- monoclinic HfZr<sub>2</sub>TiTe<sub>8</sub> [No. 10]: rev-vdW-DF2 N(E) within ~0.4 eV of E<sub>F</sub> 0.399 states/eV per atom